Computed values

SbNbN₂Cl₂ (space group #160), two-dimensional (2D) nanosheet, 1 layer thick by SCAN (remark: doubtful) => work function 6.43 eV